Simulation summary

According to r2SCAN+rVV10, Ba2TaAs3 (Cmcm) (at 300 K) has a 50% quantile of the κ$_{L}$-weighted phonon frequency distribution for a 100 nm grain size of 56 cm⁻¹ and a 90% quantile of the κ$_{L}$-weighted phonon frequency distribution for a 100 nm grain size of 136 cm⁻¹.
According to DFT (r2SCAN), tetragonal SrAg$_{2}$P$_{4}$O$_{12}$ (No. 125) (temperature: 600 K) has a 50% quantile of the κ$_{L}$-weighted phonon frequency distribution for a 100 nm grain size of 99 cm⁻¹ and a 90% quantile of the κ$_{L}$-weighted phonon frequency distribution for a 100 nm grain size of 774 cm⁻¹.
At the DFT (r2SCAN) level, trigonal BiScTeO$_{6}$ (No. 163) (temperature: 300 K) shows a 50% quantile of the κ$_{L}$-weighted phonon frequency distribution for a 100 nm grain size of 76 cm⁻¹ and a 90% quantile of the κ$_{L}$-weighted phonon frequency distribution for a 100 nm grain size of 350 cm⁻¹.
At the DFT (r2SCAN) level, trigonal InAlTeO$_{6}$ (No. 163) (temperature: 300 K) shows a 50% quantile of the κ$_{L}$-weighted phonon frequency distribution for a 100 nm grain size of 106 cm⁻¹ and a 90% quantile of the κ$_{L}$-weighted phonon frequency distribution for a 100 nm grain size of 282 cm⁻¹.
At the r2SCAN+rVV10 level, InGeS3 (P-31m) (at 600 K) shows a 50% quantile of the κ$_{L}$-weighted phonon frequency distribution for a 100 nm grain size of 51 cm⁻¹ and a 90% quantile of the κ$_{L}$-weighted phonon frequency distribution for a 100 nm grain size of 109 cm⁻¹.
At the DFT (r2SCAN) level, orthorhombic SrTaO$_{3}$ (No. 62) (temperature: 600 K) shows a 50% quantile of the κ$_{L}$-weighted phonon frequency distribution for a 100 nm grain size of 146 cm⁻¹ and a 90% quantile of the κ$_{L}$-weighted phonon frequency distribution for a 100 nm grain size of 411 cm⁻¹.
At the DFT (r2SCAN) level, MgGaAlO4 (P4122) (at 600 K) shows a 50% quantile of the κ$_{L}$-weighted phonon frequency distribution for a 100 nm grain size of 131 cm⁻¹ and a 90% quantile of the κ$_{L}$-weighted phonon frequency distribution for a 100 nm grain size of 308 cm⁻¹.
At the r2SCAN+rVV10 level, Mg2HgTe3 (Cc) (at 300 K) shows a 50% quantile of the κ$_{L}$-weighted phonon frequency distribution for a 100 nm grain size of 30 cm⁻¹ and a 90% quantile of the κ$_{L}$-weighted phonon frequency distribution for a 100 nm grain size of 79 cm⁻¹.
According to DFT (r2SCAN), orthorhombic Cs$_{2}$ZrO$_{3}$ (No. 63) (temperature: 300 K) has a 50% quantile of the κ$_{L}$-weighted phonon frequency distribution for a 100 nm grain size of 221 cm⁻¹ and a 90% quantile of the κ$_{L}$-weighted phonon frequency distribution for a 100 nm grain size of 448 cm⁻¹.
According to r2SCAN+U, monoclinic CoP$_{2}$O$_{6}$ (No. 15) (temperature: 300 K) has a 50% quantile of the κ$_{L}$-weighted phonon frequency distribution for a 100 nm grain size of 113 cm⁻¹ and a 90% quantile of the κ$_{L}$-weighted phonon frequency distribution for a 100 nm grain size of 407 cm⁻¹.
At the DFT (r2SCAN) level, orthorhombic Ca$_{2}$SnO$_{4}$ (No. 74) (temperature: 300 K) shows a 50% quantile of the κ$_{L}$-weighted phonon frequency distribution for a 100 nm grain size of 87 cm⁻¹ and a 90% quantile of the κ$_{L}$-weighted phonon frequency distribution for a 100 nm grain size of 248 cm⁻¹.
At the DFT (r2SCAN) level, SrSnS3 (Pnma) (at 300 K) shows a 50% quantile of the κ$_{L}$-weighted phonon frequency distribution for a 100 nm grain size of 59 cm⁻¹ and a 90% quantile of the κ$_{L}$-weighted phonon frequency distribution for a 100 nm grain size of 143 cm⁻¹.
According to DFT (r2SCAN), monoclinic LiAlAs$_{2}$O$_{7}$ (No. 5) (temperature: 300 K) has a 50% quantile of the κ$_{L}$-weighted phonon frequency distribution for a 100 nm grain size of 99 cm⁻¹ and a 90% quantile of the κ$_{L}$-weighted phonon frequency distribution for a 100 nm grain size of 299 cm⁻¹.
According to DFT (r2SCAN), orthorhombic-I ZrO$_{2}$ (No. 61) (temperature: 300 K) has a 50% quantile of the κ$_{L}$-weighted phonon frequency distribution for a 100 nm grain size of 115 cm⁻¹ and a 90% quantile of the κ$_{L}$-weighted phonon frequency distribution for a 100 nm grain size of 376 cm⁻¹.
At the r2SCAN+rVV10 level, Hg3BeTe4 (I-42m) (at 300 K) shows a 50% quantile of the κ$_{L}$-weighted phonon frequency distribution for a 100 nm grain size of 25 cm⁻¹ and a 90% quantile of the κ$_{L}$-weighted phonon frequency distribution for a 100 nm grain size of 66 cm⁻¹.
At the r2SCAN+rVV10 level, tetragonal Au$_{2}$Se (No. 129) (temperature: 300 K) shows a 50% quantile of the κ$_{L}$-weighted phonon frequency distribution for a 100 nm grain size of 33 cm⁻¹ and a 90% quantile of the κ$_{L}$-weighted phonon frequency distribution for a 100 nm grain size of 96 cm⁻¹.
According to r2SCAN+rVV10, cubic SrLa$_{2}$Se$_{4}$ (No. 227) (temperature: 300 K) has a 50% quantile of the κ$_{L}$-weighted phonon frequency distribution for a 100 nm grain size of 37 cm⁻¹ and a 90% quantile of the κ$_{L}$-weighted phonon frequency distribution for a 100 nm grain size of 123 cm⁻¹.
According to DFT (r2SCAN), monoclinic Ca$_{5}$N$_{2}$S$_{2}$ (No. 12) (temperature: 600 K) has a 50% quantile of the κ$_{L}$-weighted phonon frequency distribution for a 100 nm grain size of 82 cm⁻¹ and a 90% quantile of the κ$_{L}$-weighted phonon frequency distribution for a 100 nm grain size of 252 cm⁻¹.
At the r2SCAN+rVV10 level, monoclinic AlPSe (No. 12) (temperature: 300 K) shows a 50% quantile of the κ$_{L}$-weighted phonon frequency distribution for a 100 nm grain size of 80 cm⁻¹ and a 90% quantile of the κ$_{L}$-weighted phonon frequency distribution for a 100 nm grain size of 164 cm⁻¹.
At the r2SCAN+rVV10 level, hexagonal CrMoSe$_{4}$ (No. 187) (temperature: 300 K) shows a 50% quantile of the κ$_{L}$-weighted phonon frequency distribution for a 100 nm grain size of 82 cm⁻¹ and a 90% quantile of the κ$_{L}$-weighted phonon frequency distribution for a 100 nm grain size of 129 cm⁻¹.
At the r2SCAN+rVV10 level, orthorhombic SrCaMgAsP (No. 36) (temperature: 300 K) shows a 50% quantile of the κ$_{L}$-weighted phonon frequency distribution for a 100 nm grain size of 66 cm⁻¹ and a 90% quantile of the κ$_{L}$-weighted phonon frequency distribution for a 100 nm grain size of 180 cm⁻¹.
At the DFT (r2SCAN) level, langasite-type Ba$_{3}$Ga$_{2}$Ge$_{4}$O$_{14}$ (temperature: 300 K) shows a 50% quantile of the κ$_{L}$-weighted phonon frequency distribution for a 100 nm grain size of 57 cm⁻¹ and a 90% quantile of the κ$_{L}$-weighted phonon frequency distribution for a 100 nm grain size of 177 cm⁻¹.
According to r2SCAN+rVV10, monoclinic CdBeTe$_{2}$ (No. 8) (temperature: 600 K) has a 50% quantile of the κ$_{L}$-weighted phonon frequency distribution for a 100 nm grain size of 42 cm⁻¹ and a 90% quantile of the κ$_{L}$-weighted phonon frequency distribution for a 100 nm grain size of 104 cm⁻¹.
According to DFT (r2SCAN), half-Heusler LiZnSb (temperature: 300 K) has a 50% quantile of the κ$_{L}$-weighted phonon frequency distribution for a 100 nm grain size of 59 cm⁻¹ and a 90% quantile of the κ$_{L}$-weighted phonon frequency distribution for a 100 nm grain size of 96 cm⁻¹.